Simulation summary

According to HSE06 on r2SCAN geometries, an O atom (bonded to 2 Ga and 1 Zn; 2.78 Å from the defect) at an O vacancy holding one H (charge +1; as H on metal; the missing O was bonded to 1 In, 2 Ga and 1 Zn; nearest metals Ga at 1.9 Å, Ga at 2.2 Å, In at 2.3 Å, Zn at 2.5 Å and Ga at 3.0 Å) in low-density amorphous InGaZnO4 (4.75 g/cm³) (remark: such values missed their lab check; a learned potential made the glass) has a nuclear quadrupole coupling constant C_Q of ¹⁷O of 5.92 MHz.